First-principles data

HISS+SOC run on ordered GaTe0.25S0.75 [Cm], 2D sheet, thickness of 2 layers finished: calculated E_gap = 2.2 eV